Simulation summary

| Formula | Case | Method | Remark | A_iso(¹¹⁵In) [MHz] | Weakest principal hyperfine coupling to the indium-115 nucleus [MHz] | ¹¹⁵In HFCC (intermediate-magnitude principal component) [MHz] | Principal ¹¹⁵In hyperfine coupling constant of greatest magnitude [MHz] |
|---|---|---|---|---|---|---|---|
| amorphous InGaZnO₄ | In atom (neighbours O at 2.11, 2.11, 2.12 and 2.17 Å; nearest metal Zn at 3.06 Å; 2.14 Å from the defect) at an O vacancy (charge +1; the missing O was bonded to 2 In, 1 Ga and 1 Zn; nearest metals In at 2.1 Å, In at 2.2 Å, Ga at 2.4 Å, Zn at 2.5 Å and In at 3.2 Å) | LAK on r2SCAN geometries | not checked against measurements; a learned potential made the glass; the isotropic part lacks core polarization; this form is never the stable one in HSE06 | 1331 | 1275 | 1280 | 1437 |